Computed values

[MACE-MPA-0 (machine-learned potential)] trigonal ZrNbWC3 (P3m1): formation energy per atom = -0.46 eV/atom
[GGA-PBEsol] ScRh6C2S2 (Pm): formation energy per atom = -0.20 eV/atom